Calculated properties

formula, space group, system, method, remark, average electron effective mass [mₑ]
tetragonal LuYPSbO8, No. 119, -, TASK, -, 0.79
cubic RhScLiSb, No. 216, -, r2SCAN meta-GGA, -, 0.48
orthorhombic SnSi5Ge4, No. 44, -, r2SCAN meta-GGA, doubtful, 0.26
rhombohedral BeMg3Se2Te2, No. 160, -, DFT (PBEsol), -, 0.19
KAgCaSeS, P-1, -, SOGGA, -, 0.65
triclinic TaLa2NaS5O, No. 1, -, DFT (PBEsol), doubtful, 0.92
TaGaOCl4, C2, -, rVV10, -, 1.04
rock-salt CsF, Fm-3m, +2.25% biaxial strain in the (001) plane, vdW-DF2, -, 0.41
P3O4Br, P4/mmm, -, mTASK, doubtful: the gap is so narrow that the bands may be inverted, 0.20
Ra4TeSeF4, Cmmm, -, SOGGA, -, 0.23
rhombohedral PdSr2Se, No. 166, -, LDA+SOC, -, 0.17
rhombohedral ZrBi2SrO6, No. 148, -, DFT (PBEsol), -, 0.67
monoclinic BaAs2Bi, No. 12, -, HLE17, -, 0.35
orthorhombic NbTaP2O10, No. 38, -, HSE06 hybrid DFT, -, 1.99
orthorhombic RbH2I, No. 59, -, rVV10, doubtful, 0.58
Ca2SnTe3, P-3m1, -, DFT (PBEsol), -, 0.41
monoclinic Mg2BaCs2S4, No. 12, -, DFT-LDA, -, 0.31
tetragonal GaAl3Ba2Te8, No. 111, -, DFT (PBEsol), -, 0.27
cubic Rb2ZnMgF6, No. 225, -, DFT-LDA, -, 0.50
cubic lead polonide (PbPo), No. 216, -, OFR2, doubtful: the gap is so narrow that the bands may be inverted, 0.49
tetragonal SnGaAlMgAs4, No. 82, -, r2SCAN meta-GGA, -, 0.09
Ba2HgS2Br2, C2/m, -, mBEEF, -, 0.67
monoclinic Zn2PbCs2Se3S, No. 8, -, r2SCAN meta-GGA, -, 0.49
monoclinic TaLaPbSrO6, No. 8, -, OFR2, -, 0.90